First-principles data

Within rev-vdW-DF2, atomic O on the Al-terminated γ-TiAl(110) surface (indices of the four-atom cell, the most weakly bound atom of an adsorbed layer of 4.4 O atoms/nm² (3 per cell), with the others left on the surface, most stable site) is found to have a height of the oxygen atom over the uppermost atoms of the pristine surface of 0.62 Å, a minimum O–Al interatomic distance of 1.77 Å, a minimum O–Ti interatomic distance of 2.13 Å, a minimum separation between this O and the remaining O adatoms of 2.99 Å and a Bader charge of the oxygen atom of -1.61 e.
Within r²SCAN, an In atom (with a share of the trapped electrons; neighbours O at 2.10, 2.10, 2.20, 2.29 and 2.42 Å; nearest metal Ga at 3.16 Å; 2.12 Å from the defect) at an O vacancy (charge 0; the missing O was bonded to 1 In, 1 Ga and 1 Zn; nearest metals Ga at 1.8 Å, In at 2.1 Å, Zn at 2.4 Å, Ga at 2.8 Å and Ga at 3.2 Å) in amorphous InGaZnO$_{4}$ (remark: a learned potential made the glass; it may ionize in a larger cell) is found to have a change in s-orbital occupation in the atomic sphere relative to the same atom in the defect-free structure of 0.06.